First-principles data

r²SCAN-L run on PdCu2Al3 in P4/mmm, (001) biaxial strain, ε_∥ = +1.6%, ε_⊥ = 0 finished: D(E) averaged from about 0.2 eV below to about 0.2 eV above E_F = 0.262 states/eV per atom, E(ε) − E(0) = 5.374 meV atom⁻¹, ⟨σ_∥⟩ (tension positive) = 4.088 GPa
r²SCAN+rVV10 run on Tl2CuNiCl6 in P-3m1 finished: D(E) averaged from about 0.2 eV below to about 0.2 eV above E_F = 0.462 states/eV per atom, electron spin polarization in an energy window around E_F = -99.98 %, largest single-site spin moment (m_max) = 1.568 μ_B